{"compound": "Nb₄P₄Se₃S", "space_group": "C2", "method": "DFT-r2SCAN", "remark": "doubtful: it includes the strain energy of another functional's geometry", "ΔH_mix relative to NbPSe (Immm) and NbPS (Immm) [meV atom⁻¹]": 6.034}
{"compound": "Nb₄P₄SeS₃", "space_group": "C2", "method": "DFT-PBEsol", "ΔH_mix relative to NbPSe (Immm) and NbPS (Immm) [meV atom⁻¹]": 7.781}
{"compound": "Nb₂P₂SeS", "space_group": "Imm2", "method": "DFT-r2SCAN", "remark": "doubtful: it includes the strain energy of another functional's geometry", "ΔH_mix relative to NbPSe (Immm) and NbPS (Immm) [meV atom⁻¹]": 12.44}